DFT results

Ti2GaN (space group R3m), on the lattice of Ti2AlN | PBEsol | resistivity from phonons at 300 K (in the basal plane): 18.65 μΩ cm | resistivity from phonons at 300 K (along c): 40.04 μΩ cm | electron-phonon coupling constant λ: 0.257 | electrons' mean free path at 300 K: 7.081 nm